Calculated properties

According to HSE, Al_Hf-Sc_Hf in polar orthorhombic hafnia (Pca2₁, orthorhombic) (charge -1, spin 1/2, about C1 symmetry, nucleus: O with 1 Al at 1.99 Å and 2 Hf at 2.05 to 2.17 Å, 2.32 Å from the atom with the most spin) (remark: this charge is never the stable one; the electron may be partly the host's own) has a ¹⁷O HFC principal value Aii (lowest in magnitude) of -10.9 MHz, a ¹⁷O principal hyperfine coupling constant (middle by magnitude) of -11.6 MHz, a largest-magnitude principal value of the ¹⁷O hyperfine tensor of -107 MHz and a core spin-polarisation contribution to A_iso(¹⁷O) of 26.8 MHz.